* Sc4AgZn2In in R-3m: PET-OMat-S (machine-learned potential) volume 20.3 Å³/atom
* trigonal Mg2PbZnS4 in P3m1: r²SCAN mean electron effective mass 0.77 m_e